HSE06 + SOC run on Ba2GeTe2S2 (P21/m) finished: undoped carriers of each sign (900 K) = 5.8e+15 per cm³
r2SCAN and HSE06 run on PdAuF5 (P-1) finished: strongest infrared line = 569 cm-1, strongest infrared line's intensity = 503 km/mol, total infrared intensity = 1537 km/mol, highest polar longitudinal frequency = 624 cm-1
r2SCAN+U run on tetragonal Ce1 Cl1 O1 (P4/nmm), at T = 600 K finished: lattice thermal conductivity = 2.6 W/(m K), isotopically pure lattice thermal conductivity = 2.6 W/(m K), lattice thermal conductivity in 100 nm grains = 2.2 W/(m K), lattice thermal diffusivity = 1.2 mm²/s, isochoric heat capacity = 2.10 MJ/(m³ K), heat capacity weighted anharmonic linewidth percent of frequency = 4.6
HSE06 + SOC run on B1 ScSb, electron carriers finished: Seebeck coefficient at 600 K (doping 1e+18 per cm³) = -11 μV/K, Seebeck coefficient at 600 K (doping 1e+19 per cm³) = -11 μV/K, Seebeck coefficient at 600 K (doping 1e+20 per cm³) = -11 μV/K, Seebeck coefficient at 600 K (doping 1e+21 per cm³) = -14 μV/K
r2SCAN+rVV10 run on RbGdSe2 (R-3m) finished: energy above hull = 0.0 meV/atom, cohesive energy = 4.64 eV/atom, density = 5.41 g/cm³
r2SCAN+rVV10 run on 2H-WS2, at T = 300 K finished: lattice thermal conductivity within one 100 nm grain (a) = 47 W/(m K), lattice thermal conductivity within one 100 nm grain (b) = 47 W/(m K), lattice thermal conductivity within one 100 nm grain (c) = 0.81 W/(m K)
r2SCAN+U and HSE06 run on elpasolite Cs2NaUCl6 (remark: has imaginary modes) finished: electronic permittivity = 2.65, refractive index = 1.63, birefringence = 0.000, reflectance below the gap = 0.057, electronic polarisability = 27.9 Å³ per formula unit, highest polar longitudinal frequency = 274 cm-1
r²SCAN run on trirutile MgSb2O6 finished: rms displacement at 298 K (Mg, c) = 0.059 Å, rms displacement at 298 K (Mg, perpendicular to c) = 0.071 Å, rms displacement at 298 K (Sb, c) = 0.045 Å, rms displacement at 298 K (Sb, perpendicular to c) = 0.052 Å, rms displacement at 298 K (O, c) = 0.062 Å, rms displacement at 298 K (O, perpendicular to c) = 0.075 Å